First-principles data

formula	space group	theory	remark	alloy formation enthalpy from the Immm parent compounds CrGe2Se3 and CrGe2S3 [meV atom⁻¹]
orthorhombic CrGe2Se2S	Immm	r2SCAN	doubtful: the cell and its end members may not have kept one structure	12.25